[r2SCAN with spin–orbit coupling] HfCoAs (Pnma), electrons (remark: The undoped crystal's own electrons and holes change the coefficient by 10 μV/K or more up to 10²⁰ per cm³ at 300 K, up to 10²¹ at 600 K and up to 10²¹ at 900 K, and the second set's often at heavier doping and lower temperature too. Those values hang on the overlap, and on giving electrons and holes the same relaxation time. r2SCAN can close a real gap. HSE06 gives these bands no gap): thermopower at 600 K for a doping level of 1e+18 cm⁻³ = -43 μV K⁻¹, thermopower at 600 K for a doping level of 1e+19 cm⁻³ = -44 μV K⁻¹, thermopower at 600 K for a doping level of 1e+20 cm⁻³ = -52 μV K⁻¹, thermopower at 600 K for a doping level of 1e+21 cm⁻³ = -66 μV K⁻¹
[HSE06 with spin–orbit coupling] NbO₂ (#14), electron transport: thermopower at 600 K for a doping level of 1e+18 cm⁻³ = -645 μV K⁻¹, thermopower at 600 K for a doping level of 1e+19 cm⁻³ = -448 μV K⁻¹, thermopower at 600 K for a doping level of 1e+20 cm⁻³ = -257 μV K⁻¹, thermopower at 600 K for a doping level of 1e+21 cm⁻³ = -107 μV K⁻¹
[r2SCAN with spin–orbit coupling] Sr₂ZnSi₂O₇ (#113), holes in the valence band: thermopower at 600 K for a doping level of 1e+18 cm⁻³ = 694 μV K⁻¹, thermopower at 600 K for a doping level of 1e+19 cm⁻³ = 495 μV K⁻¹, thermopower at 600 K for a doping level of 1e+20 cm⁻³ = 299 μV K⁻¹, thermopower at 600 K for a doping level of 1e+21 cm⁻³ = 119 μV K⁻¹
[HSE06 with spin–orbit coupling] Sr₂Sb₂O₂Te₃ (#12), electron transport: thermopower at 600 K for a doping level of 1e+18 cm⁻³ = -528 μV K⁻¹, thermopower at 600 K for a doping level of 1e+19 cm⁻³ = -415 μV K⁻¹, thermopower at 600 K for a doping level of 1e+20 cm⁻³ = -225 μV K⁻¹, thermopower at 600 K for a doping level of 1e+21 cm⁻³ = -90 μV K⁻¹
[r2SCAN with spin–orbit coupling] CuAlTeS (#9), holes in the valence band: thermopower at 600 K for a doping level of 1e+18 cm⁻³ = 582 μV K⁻¹, thermopower at 600 K for a doping level of 1e+19 cm⁻³ = 387 μV K⁻¹, thermopower at 600 K for a doping level of 1e+20 cm⁻³ = 213 μV K⁻¹, thermopower at 600 K for a doping level of 1e+21 cm⁻³ = 121 μV K⁻¹
[HSE06 with spin–orbit coupling] monoclinic Na₂CO₃, electron transport: thermopower at 600 K for a doping level of 1e+18 cm⁻³ = -521 μV K⁻¹, thermopower at 600 K for a doping level of 1e+19 cm⁻³ = -325 μV K⁻¹, thermopower at 600 K for a doping level of 1e+20 cm⁻³ = -144 μV K⁻¹
[r2SCAN with spin–orbit coupling] SrAs₃ (#12), electron transport (remark: The undoped crystal's own electrons and holes change the coefficient by 10 μV/K or more up to 10²⁰ per cm³ at 300 K, up to 10²⁰ at 600 K and up to 10²⁰ at 900 K, and the second set's often at heavier doping and lower temperature too. Those values, of which some even have their sign reversed, hang on the overlap, and on giving electrons and holes the same relaxation time. r2SCAN can close a real gap): thermopower at 600 K for a doping level of 1e+18 cm⁻³ = 6 μV K⁻¹, thermopower at 600 K for a doping level of 1e+19 cm⁻³ = 4 μV K⁻¹, thermopower at 600 K for a doping level of 1e+20 cm⁻³ = -24 μV K⁻¹, thermopower at 600 K for a doping level of 1e+21 cm⁻³ = -68 μV K⁻¹
[r2SCAN with spin–orbit coupling] Sn(PO₄)F (#62), electron transport: thermopower at 600 K for a doping level of 1e+18 cm⁻³ = -492 μV K⁻¹, thermopower at 600 K for a doping level of 1e+19 cm⁻³ = -296 μV K⁻¹, thermopower at 600 K for a doping level of 1e+20 cm⁻³ = -123 μV K⁻¹
[HSE06 with spin–orbit coupling] Ba2MgSbAs (Cmc21), electrons: thermopower at 600 K for a doping level of 1e+18 cm⁻³ = -485 μV K⁻¹, thermopower at 600 K for a doping level of 1e+19 cm⁻³ = -290 μV K⁻¹, thermopower at 600 K for a doping level of 1e+20 cm⁻³ = -123 μV K⁻¹, thermopower at 600 K for a doping level of 1e+21 cm⁻³ = -58 μV K⁻¹
[HSE06 with spin–orbit coupling] K2Zn(H2P2O7)2·2H2O (P-1), electrons: thermopower at 600 K for a doping level of 1e+18 cm⁻³ = -497 μV K⁻¹, thermopower at 600 K for a doping level of 1e+19 cm⁻³ = -302 μV K⁻¹, thermopower at 600 K for a doping level of 1e+20 cm⁻³ = -127 μV K⁻¹
[HSE06 with spin–orbit coupling] Ag2GaAlSe4 (I-4), holes: thermopower at 600 K for a doping level of 1e+18 cm⁻³ = 634 μV K⁻¹, thermopower at 600 K for a doping level of 1e+19 cm⁻³ = 438 μV K⁻¹, thermopower at 600 K for a doping level of 1e+20 cm⁻³ = 259 μV K⁻¹, thermopower at 600 K for a doping level of 1e+21 cm⁻³ = 126 μV K⁻¹
[HSE06 with spin–orbit coupling] SrGaPO (#186), electron transport: thermopower at 600 K for a doping level of 1e+18 cm⁻³ = -626 μV K⁻¹, thermopower at 600 K for a doping level of 1e+19 cm⁻³ = -428 μV K⁻¹, thermopower at 600 K for a doping level of 1e+20 cm⁻³ = -237 μV K⁻¹, thermopower at 600 K for a doping level of 1e+21 cm⁻³ = -82 μV K⁻¹
[HSE06 with spin–orbit coupling] Ag₂ZnSiSe₄ (#82), electron transport: thermopower at 600 K for a doping level of 1e+18 cm⁻³ = -345 μV K⁻¹, thermopower at 600 K for a doping level of 1e+19 cm⁻³ = -162 μV K⁻¹, thermopower at 600 K for a doping level of 1e+20 cm⁻³ = -50 μV K⁻¹
[HSE06 with spin–orbit coupling] Ag3VS4 (Pmn21), holes: thermopower at 600 K for a doping level of 1e+18 cm⁻³ = 596 μV K⁻¹, thermopower at 600 K for a doping level of 1e+19 cm⁻³ = 400 μV K⁻¹, thermopower at 600 K for a doping level of 1e+20 cm⁻³ = 214 μV K⁻¹, thermopower at 600 K for a doping level of 1e+21 cm⁻³ = 71 μV K⁻¹
[HSE06 with spin–orbit coupling] SnSiO3 (R-3), holes: thermopower at 600 K for a doping level of 1e+18 cm⁻³ = 475 μV K⁻¹, thermopower at 600 K for a doping level of 1e+19 cm⁻³ = 280 μV K⁻¹, thermopower at 600 K for a doping level of 1e+20 cm⁻³ = 112 μV K⁻¹
[r2SCAN with spin–orbit coupling] CsHS₂O₆F₂ (#15), electron transport: thermopower at 600 K for a doping level of 1e+18 cm⁻³ = -512 μV K⁻¹, thermopower at 600 K for a doping level of 1e+19 cm⁻³ = -316 μV K⁻¹, thermopower at 600 K for a doping level of 1e+20 cm⁻³ = -137 μV K⁻¹
[HSE06 with spin–orbit coupling] TlCuHfSe3 (Cmcm), holes: thermopower at 600 K for a doping level of 1e+18 cm⁻³ = 564 μV K⁻¹, thermopower at 600 K for a doping level of 1e+19 cm⁻³ = 366 μV K⁻¹, thermopower at 600 K for a doping level of 1e+20 cm⁻³ = 174 μV K⁻¹, thermopower at 600 K for a doping level of 1e+21 cm⁻³ = 56 μV K⁻¹
[HSE06 with spin–orbit coupling] Ca₂Zr₇O₁₆ (#148), electron transport: thermopower at 600 K for a doping level of 1e+18 cm⁻³ = -757 μV K⁻¹, thermopower at 600 K for a doping level of 1e+19 cm⁻³ = -559 μV K⁻¹, thermopower at 600 K for a doping level of 1e+20 cm⁻³ = -360 μV K⁻¹, thermopower at 600 K for a doping level of 1e+21 cm⁻³ = -154 μV K⁻¹
[r2SCAN with spin–orbit coupling] ScOF (P21/c), holes: thermopower at 600 K for a doping level of 1e+18 cm⁻³ = 833 μV K⁻¹, thermopower at 600 K for a doping level of 1e+19 cm⁻³ = 634 μV K⁻¹, thermopower at 600 K for a doping level of 1e+20 cm⁻³ = 436 μV K⁻¹, thermopower at 600 K for a doping level of 1e+21 cm⁻³ = 239 μV K⁻¹
[r2SCAN with spin–orbit coupling] laitakarite (Bi₄Se₃), holes in the valence band (remark: The undoped crystal's own electrons and holes change the coefficient by 10 μV/K or more up to 10²⁰ per cm³ at 300 K, up to 10²⁰ at 600 K and up to 10²¹ at 900 K, and the second set's often at heavier doping and lower temperature too. Those values, of which some even have their sign reversed, hang on the overlap, and on giving electrons and holes the same relaxation time. r2SCAN can close a real gap. HSE06 gives these bands no gap): thermopower at 600 K for a doping level of 1e+18 cm⁻³ = -75 μV K⁻¹, thermopower at 600 K for a doping level of 1e+19 cm⁻³ = -74 μV K⁻¹, thermopower at 600 K for a doping level of 1e+20 cm⁻³ = -53 μV K⁻¹, thermopower at 600 K for a doping level of 1e+21 cm⁻³ = 33 μV K⁻¹
[r2SCAN with spin–orbit coupling] Al(OH)₃ (#19), holes in the valence band (remark: The holes are so heavy that they may hop rather than move in bands, which the calculation assumes): thermopower at 600 K for a doping level of 1e+18 cm⁻³ = 886 μV K⁻¹, thermopower at 600 K for a doping level of 1e+19 cm⁻³ = 688 μV K⁻¹, thermopower at 600 K for a doping level of 1e+20 cm⁻³ = 490 μV K⁻¹, thermopower at 600 K for a doping level of 1e+21 cm⁻³ = 292 μV K⁻¹
[r2SCAN with spin–orbit coupling] Al₂SbP (#122), holes in the valence band: thermopower at 600 K for a doping level of 1e+18 cm⁻³ = 619 μV K⁻¹, thermopower at 600 K for a doping level of 1e+19 cm⁻³ = 424 μV K⁻¹, thermopower at 600 K for a doping level of 1e+20 cm⁻³ = 244 μV K⁻¹, thermopower at 600 K for a doping level of 1e+21 cm⁻³ = 105 μV K⁻¹
[r2SCAN with spin–orbit coupling] PrSF (#129), holes in the valence band: thermopower at 600 K for a doping level of 1e+18 cm⁻³ = 661 μV K⁻¹, thermopower at 600 K for a doping level of 1e+19 cm⁻³ = 464 μV K⁻¹, thermopower at 600 K for a doping level of 1e+20 cm⁻³ = 276 μV K⁻¹, thermopower at 600 K for a doping level of 1e+21 cm⁻³ = 130 μV K⁻¹
[HSE06 with spin–orbit coupling] CsHgBr3 (P3121), holes: thermopower at 600 K for a doping level of 1e+18 cm⁻³ = 653 μV K⁻¹, thermopower at 600 K for a doping level of 1e+19 cm⁻³ = 455 μV K⁻¹, thermopower at 600 K for a doping level of 1e+20 cm⁻³ = 257 μV K⁻¹, thermopower at 600 K for a doping level of 1e+21 cm⁻³ = 63 μV K⁻¹
[r2SCAN with spin–orbit coupling] SrHfSiO₅ (#15), holes in the valence band: thermopower at 600 K for a doping level of 1e+18 cm⁻³ = 758 μV K⁻¹, thermopower at 600 K for a doping level of 1e+19 cm⁻³ = 560 μV K⁻¹, thermopower at 600 K for a doping level of 1e+20 cm⁻³ = 361 μV K⁻¹, thermopower at 600 K for a doping level of 1e+21 cm⁻³ = 159 μV K⁻¹
[r2SCAN with spin–orbit coupling] MgB₇ (#74), holes in the valence band: thermopower at 600 K for a doping level of 1e+18 cm⁻³ = 700 μV K⁻¹, thermopower at 600 K for a doping level of 1e+19 cm⁻³ = 502 μV K⁻¹, thermopower at 600 K for a doping level of 1e+20 cm⁻³ = 306 μV K⁻¹, thermopower at 600 K for a doping level of 1e+21 cm⁻³ = 124 μV K⁻¹
[HSE06 with spin–orbit coupling] HgAu₂F₈ (#124), holes in the valence band: thermopower at 600 K for a doping level of 1e+18 cm⁻³ = 803 μV K⁻¹, thermopower at 600 K for a doping level of 1e+19 cm⁻³ = 605 μV K⁻¹, thermopower at 600 K for a doping level of 1e+20 cm⁻³ = 408 μV K⁻¹, thermopower at 600 K for a doping level of 1e+21 cm⁻³ = 219 μV K⁻¹
[r2SCAN with spin–orbit coupling] SrNbO₂N (#46), electron transport (remark: The undoped crystal's own electrons and holes change the coefficient by 10 μV/K or more up to 10¹⁸ per cm³ at 900 K, and the second set's often at heavier doping and lower temperature too. Those values hang on the gap, and on giving electrons and holes the same relaxation time. r2SCAN usually makes a gap too narrow. HSE06 gives these bands a gap of 1.37 eV): thermopower at 600 K for a doping level of 1e+18 cm⁻³ = -563 μV K⁻¹, thermopower at 600 K for a doping level of 1e+19 cm⁻³ = -367 μV K⁻¹, thermopower at 600 K for a doping level of 1e+20 cm⁻³ = -181 μV K⁻¹, thermopower at 600 K for a doping level of 1e+21 cm⁻³ = -64 μV K⁻¹
[HSE06 with spin–orbit coupling] Pb₂OF₂ (#137), electron transport: thermopower at 600 K for a doping level of 1e+18 cm⁻³ = -515 μV K⁻¹, thermopower at 600 K for a doping level of 1e+19 cm⁻³ = -319 μV K⁻¹, thermopower at 600 K for a doping level of 1e+20 cm⁻³ = -142 μV K⁻¹, thermopower at 600 K for a doping level of 1e+21 cm⁻³ = -39 μV K⁻¹
[HSE06 with spin–orbit coupling] sillenite-type Bi₁₂SiO₂₀, electron transport: thermopower at 600 K for a doping level of 1e+18 cm⁻³ = -628 μV K⁻¹, thermopower at 600 K for a doping level of 1e+19 cm⁻³ = -430 μV K⁻¹, thermopower at 600 K for a doping level of 1e+20 cm⁻³ = -237 μV K⁻¹, thermopower at 600 K for a doping level of 1e+21 cm⁻³ = -77 μV K⁻¹
[r2SCAN with spin–orbit coupling] B1 HoN, electron transport (remark: The undoped crystal's own electrons and holes change the coefficient by 10 μV/K or more up to 10¹⁸ per cm³ at 600 K and up to 10¹⁹ at 900 K, and the second set's often at heavier doping and lower temperature too. Those values hang on the gap, and on giving electrons and holes the same relaxation time. r2SCAN usually makes a gap too narrow. In the DFT code and without spin-orbit coupling, HSE06 gives these bands a gap of 0.89 eV): thermopower at 600 K for a doping level of 1e+18 cm⁻³ = -322 μV K⁻¹, thermopower at 600 K for a doping level of 1e+19 cm⁻³ = -308 μV K⁻¹, thermopower at 600 K for a doping level of 1e+20 cm⁻³ = -138 μV K⁻¹
[r2SCAN with spin–orbit coupling] MgTa₂N₄ (#63), holes in the valence band (remark: The undoped crystal's own electrons and holes change the coefficient by 10 μV/K or more up to 10¹⁸ per cm³ at 900 K, and the second set's often at heavier doping and lower temperature too. Those values hang on the gap, and on giving electrons and holes the same relaxation time. r2SCAN usually makes a gap too narrow. HSE06 gives these bands a gap of 1.29 eV): thermopower at 600 K for a doping level of 1e+18 cm⁻³ = 514 μV K⁻¹, thermopower at 600 K for a doping level of 1e+19 cm⁻³ = 323 μV K⁻¹, thermopower at 600 K for a doping level of 1e+20 cm⁻³ = 170 μV K⁻¹, thermopower at 600 K for a doping level of 1e+21 cm⁻³ = 108 μV K⁻¹